* hafnon (HfSiO4), silicon-site magnesium (Mg_Si): DFT-r2SCAN (remark: this charge state isn't settled) shortest Mg–O separation, defect charge -1 1.82 angstrom, off-center displacement of Mg (charge state -1) 0.15 angstrom, shortest Mg–O separation, defect charge -2 1.84 angstrom, off-center displacement of Mg (charge state -2) 0.00 angstrom